Crystal	Symmetry	Theory	Remark	Energy of mixing from RbTlIn2I4 and RbTlIn2Cl4 in the P2/m structure [meV/atom]
RbTlIn₂I₃Cl	Pm, monoclinic	DFT-PBEsol	doubtful: the cell and its end members may not have kept one structure	19.04